DFT results

Calculations on ScZrN (P-6m2) (+0.75% biaxial strain in the (11-20) plane) with PET-MAD-S 1.6 (machine-learned potential) (remark: without LO-TO splitting) yield a top zone-centre optical mode of 540 cm-1.

Calculations on CaMn2O8 (P-3m1) with LDA+U yield a lowest ω_opt(Γ) (< 0 if imaginary) of 61.15 cm-1.